Calculated properties

Q: What does PBEsol on r2SCAN geometries give for W-site Mg in amorphous W39Si23N38 (averaged over sites) (remark: not checked against measurements; a learned potential made the glass)?
A: The E_sub (vs. bulk Mg and bulk W) is -0.31 eV.

Q: What does HSE06 hybrid DFT give for a Sc atom occupying a Zr lattice site next to a Nb atom occupying a Zr lattice site (ScZr–NbZr) in monoclinic ZrO2 (space group P21/c) (most stable geometry for each charge state) (remark: the supercell may bias an open shell's anisotropy; not checked against measurements)?
A: The thermodynamic transition level ε(0/-1) relative to the valence band maximum at a hydrostatic volumetric strain of -1.5% is 4.112 eV, the thermodynamic transition level ε(0/-1) relative to the valence band maximum at a hydrostatic volumetric strain of +1.5% is 4.027 eV, the (0/-1) charge transition level above the VBM at -2% biaxial strain in the (001) plane is 4.254 eV, the (0/-1) charge transition level above the VBM at +2% biaxial strain in the (001) plane is 3.941 eV, the ε(0/-1) − E_VBM under [100] uniaxial stress at -1% strain is 4.105 eV and the ε(0/-1) − E_VBM under [100] uniaxial stress at +1% strain is 4.011 eV.

Q: What does r2SCAN+rVV10 give for a freestanding rutile-type GeO2 (P42/mnm) nanosheet with (101) faces and a thickness of 6 cation layers (2×1 cell (46 Å²), 1 O on each side, each exchanged for 2 Cl) (remark: not checked against measurements)?
A: The surface energy (mean of both faces, relative to the crystal and free HCl and H2O at 0 K) is 1.48 J m-2, the energy referenced to the bulk rutile-type (P42/mnm) phase and free HCl and H2O molecules at 0 K is 357.6 meV per cation, the reaction energy relative to the bare film per O replaced by 2 Cl, consuming HCl and releasing H2O (negative if favorable) is -1.679 eV, the vacuum-level difference ΔE_vac between the two sides (absolute value) is 0.05 eV and the change in ionization potential relative to the bare film (from the bulk VBM, averaged over both surfaces) is 0.56 eV.

Q: What does PBEsol on HSE06 geometries give for a Mn substitutional (MnGe) in diamond-cubic Ge (space group Fd-3m) (at the measured lattice, charge -2, spin 5/2, about Td symmetry, nucleus: Ge with 3 Ge at 2.43 to 2.44 Å and 1 Mn at 2.46 Å, 2.46 Å from the atom with the most spin, mean of 4 alike) (remark: the isotropic part lacks core polarization)?
A: The isotropic hyperfine coupling A_iso of the ⁷³Ge nucleus is 2.38 MHz and the ⁷³Ge axial hyperfine parameter b (defined by A∥ = a + 2b) is 0.04 MHz.

Q: What does r2SCAN+rVV10 give for formerly bare NbN(100) after exchanging 2.6 N per nm² for Cl at 3 Cl per N (A = 0.78 nm² per surface cell) (remark: from a provisional projection)?
A: The Cl-Nb ICOHP (avg.), added Cl attached to 1 Nb is -5.16 eV and the avg. Cl-Nb bond order from ICOBI, added Cl on 1 Nb is 0.91.

Q: What does r2SCAN+rVV10 + harmonic transition-state theory on rescaled r2SCAN geometries and vibrations give for diffusion of interstitial He in OsAl (space group Pm-3m) (at 1 bar He, assuming a dilute solution and no compound formation) (remark: not checked against measurements)?
A: The log10 P (permeability in atoms/m/s, T = 100 °C) is -60.4, the log10 P (permeability in atoms/m/s, T = 400 °C) is -26.1 and the log10 P (permeability in atoms/m/s, T = 800 °C) is -10.2.

Task: estimate the transition-state theory on PBEsol result for a single Au adatom at a B step (with a triangular microfacet) of Pt(111) (remark: the same calculation in r2SCAN+rVV10 missed its lab check on barriers).
Answer: hopping rate per path along the step edge, at its foot, at 25 °C 7400 s⁻¹, hopping rate per path along the step edge, at its foot, at 100 °C 350000 s⁻¹, hopping rate per path along the step edge, at its foot, at 250 °C 2.9e+07 s⁻¹ and hopping rate per path along the step edge, at its foot, at 400 °C 3.3e+08 s⁻¹

Task: estimate the HSE06 on r2SCAN geometries result for a Zn atom (bonded to 4 O; 2.09 Å from the defect) at an O vacancy (charge 0; the missing O was bonded to 1 In, 1 Ga and 1 Zn; nearest metals Zn at 2.1 Å, In at 2.3 Å, Ga at 2.5 Å, Ga at 2.6 Å and Zn at 3.2 Å) in amorphous In-Ga-Zn-O (In:Ga:Zn = 3:2:1) (remark: such values missed their lab check; a learned potential made the glass).
Answer: zinc-67 quadrupolar coupling C_Q 31.6 MHz

Task: estimate the r2SCAN+rVV10 result for one NH3 molecule in amorphous SiO_x network with stoichiometry x = 1.5 (represented by Si44O66) (transition-state structure in one cell's limiting constriction, whose centre lies 2.77 Å from the nearest atom of the undistorted network, shortest contact 2.32 Å from guest H to host O) (remark: the glass is a bond-switching model; for the intact gas, which may also react with the glass; the gas only turns or shifts at the saddle; one of the path's saddles is unconfirmed, so the barrier may be too low).
Answer: highest harmonic vibrational wavenumber of the guest in the rigid glass 3620 cm⁻¹, harmonic wavenumber ν̃ of the 2nd highest guest mode in a rigid glass matrix 3610 cm⁻¹, 3rd highest harmonic normal-mode frequency of the gas species with the glass network fixed 3470 cm⁻¹, harmonic vibrational frequency of the guest's 4th highest mode with the glass atoms frozen 1640 cm⁻¹, harmonic vibrational frequency of the guest's 5th highest mode with the glass atoms frozen 1600 cm⁻¹ and harmonic vibrational frequency of the guest's 6th highest mode with the glass atoms frozen 970 cm⁻¹

Task: estimate the r2SCAN+rVV10 result for the reaction Si(SiH3)4(g) → Si(SiH3)3* + SiH3* (dissociative adsorption; the two halves go to facing atoms of two dimer rows) at whichever two nearby dimer atoms give the lowest path (bare Si and bare Si) on 2×1 reconstruction of the clean Si(001) surface (lateral cell area of 2.36 nm²).
Answer: zero-point correction to E_ads before reaction -0.02 eV

Q: What does rev-vdW-DF2 give for the reaction SiHCl3* → SiHCl2* + Cl* on Si-terminated NiSi2(111) precovered with 15.6 Si per nm² (1.15 nm² cell) (remark: this method missed its lab check on clean surfaces' barriers; the saddle is mainly another motion than the bond's breaking)?
A: The reaction barrier measured from the adsorbed reactant is 0.42 eV, the energy of the activated complex relative to the reactant in the gas phase is 0.07 eV and the coverage-induced shift of the transition-state energy from its clean-surface value, both relative to the gas phase is -0.03 eV.

Task: estimate the r2SCAN meta-GGA result for SiC (space group P63mc) (B4 structure, tensile axis ∥ [2-1-10], uniaxial stress state) (remark: on a k-mesh that may miss the band edges).
Answer: theoretical energy gap E_g at tensile strain ε = 12.5% 0.74 eV, theoretical energy gap E_g at tensile strain ε = 15% 0.40 eV, theoretical energy gap E_g at tensile strain ε = 17.5% 0.13 eV, theoretical energy gap E_g at tensile strain ε = 20% 0.00 eV, theoretical energy gap E_g at tensile strain ε = 22.5% 0.00 eV and theoretical energy gap E_g at tensile strain ε = 25% 0.00 eV